| crystal | symmetry | method | rate of change of band-gap energy with temperature at 300 K [meV/K] | zero-point renormalization of the band gap [meV] | total bandgap shift (zero-point + thermal) at 300 K [meV] | ΔEg (0 K → 300 K) [meV] | mean optical dielectric constant |
|---|---|---|---|---|---|---|---|
| Al2SiO5 | Pnnm | DFT (r2SCAN) | -0.75 | -848 | -943 | -95 | 2.70 |
| 3R-GaAgO2 | - | DFT (r2SCAN) | -0.30 | -197 | -242 | -45 | 5.60 |